| formula | symmetry | case | functional | result |
|---|---|---|---|---|
| FeCo3 | C2/c | (001) surface, 6.1 Å film | DFT-PBEsol | mean distance to the nearest neighbour 2.423 Å; distance between the film's outermost nuclei 4.108 Å; shortest distance between two atoms 2.406 Å |
| TaN | P-6m2 | (11-20) surface, 8.7 Å film | PET-OMAD-S (machine-learned potential) | surface energy 3.04 J/m² |